unsupported 6-cation-layer HfO$_2$ (110) slab cleaved from the tetragonal P42/nmc phase, indexed on a 3.6 × 3.6 × 5.2 Å cell, with 2 NH3 taken up on each face per 26 Å² cell by one-shot HSE06 on r2SCAN+rVV10 orbitals and geometries (remark: not checked against measurements; the lowest empty level may be a vacuum state; the film left that phase as it relaxed, and what it became depends on the search; the phase may yet survive in DFT; sensitive to the arrangement of H; the k-mesh can miss a band edge) -> E$_{vac}$ − E$_{CBM}$ averaged over both faces 0.62 eV, calculated band gap (counting any surface states) 3.94 eV
unsupported 6-cation-layer ZrO$_2$ (110) slab cleaved from the tetragonal P42/nmc phase, indexed on a 3.6 × 3.6 × 5.2 Å cell, with 2 H2O taken up on each face per 26 Å² cell by HSE06 on r2SCAN+rVV10 geometries (remark: not checked against measurements; sensitive to the arrangement of H; the k-mesh can miss a band edge) -> bulk-referenced electron affinity (average of the two surfaces) 1.12 eV